Computed values

crystal	symmetry	system	functional	result
rhombohedral Lu2Se3 (lutetium selenide)	R-3c, #167	using the Lu2S3 cell parameters	DFT-r2SCAN	mean nearest-neighbour distance 2.646 Å; average distance from the Se site to its 4 nearest neighbors 2.693 Å
monoclinic Cd2SSe3Sn2	Pm, #6	using the Sn2Ge2SSe3 cell parameters	rev-vdW-DF2	mean nearest-neighbour distance 2.729 Å; average distance from the Cd site to its 3 nearest neighbors 2.757 Å
trigonal Au3IPRb	P3m1, #156	[11-20]–[0001] shear strain: +4.5%	DFT-PBEsol	mean nearest-neighbour distance 2.574 Å
C	-	sheet, +0.5% biaxial strain in its plane	DFT-r2SCAN	mean nearest-neighbour distance 1.425 Å; distance between the outermost atomic planes 0.000 Å; minimum first-shell distance around C 1.425 Å; largest C–ligand distance in the first coordination shell 1.425 Å
monoclinic GeMgO4Zn2	Cm, #8	using the MgCdZn2O4 cell parameters	DFT-PBEsol	mean nearest-neighbour distance 1.970 Å; average distance from the Ge site to its 4 nearest neighbors 2.189 Å
monoclinic Al2As2InSb	Cm, #8	using the GaAl2As2Sb cell parameters	DFT-PBE	mean nearest-neighbour distance 2.490 Å; average distance from the In site to its 4 nearest neighbors 2.658 Å
K2NiF4	I4/mmm	+3% shear strain between [100] and [001]	DFT-PBE	mean nearest-neighbour distance 2.212 Å; minimum first-shell distance around Ni 2.024 Å; largest Ni–ligand distance in the first coordination shell 2.033 Å
NiCo2Si3	P4/mmm	on the lattice of RuCo2Si3	DFT-PBEsol	mean nearest-neighbour distance 2.428 Å; average distance from the Ni site to its 14 nearest neighbors 2.610 Å
ScCrH2	Pmmm	on the lattice of ScVH2	DFT-PBEsol	mean nearest-neighbour distance 1.811 Å; average distance from the Cr site to its 4 nearest neighbors 1.747 Å
trigonal CaZrO3 (calcium zirconium oxide)	P3m1, #156	+2% biaxial strain parallel to (0001), zero out-of-plane strain	DFT (LDA)	mean nearest-neighbour distance 2.142 Å; minimum first-shell distance around O 1.976 Å; largest O–ligand distance in the first coordination shell 2.598 Å
WMoS4	P-6m2	+1.5% uniaxial strain along [0001], other dimensions held	r2SCAN+D3(BJ)	mean nearest-neighbour distance 2.404 Å; minimum first-shell distance around S 2.401 Å; largest S–ligand distance in the first coordination shell 2.406 Å
monoclinic intermetallic AgAuCu3Al5	Cm, #8	-3% biaxial strain parallel to (100), zero out-of-plane strain	DFT-PBE	mean nearest-neighbour distance 2.461 Å; minimum first-shell distance around Al 2.379 Å; largest Al–ligand distance in the first coordination shell 3.162 Å